Computed values

crystal	system	method	remark	result
Se-site C in free-standing 1T-HfSe$_2$ single layer	-	dielectric-dependent range-separated hybrid r2SCAN	depends on the cell's size; such values missed their lab check	(+/0) thermodynamic transition level above the valence band edge 0.40 eV; (+/0) thermodynamic transition level below the conduction band edge 1.65 eV; (+1/0) charge transition level relative to the vacuum level -6.09 eV; (0/2-) thermodynamic transition level above the valence band edge 0.81 eV; (0/2-) thermodynamic transition level below the conduction band edge 1.25 eV; (0/-2) charge transition level relative to the vacuum level -5.69 eV
baddeleyite-type HfO$_2$	Cd-on-Hf substitution	DD-RSH-CAM	a charge may not be stable	(2+/+) thermodynamic transition level above the valence band edge 1.30 eV; (2+/+) thermodynamic transition level below the conduction band edge 5.48 eV; (+/0) thermodynamic transition level above the valence band edge 1.51 eV; (+/0) thermodynamic transition level below the conduction band edge 5.27 eV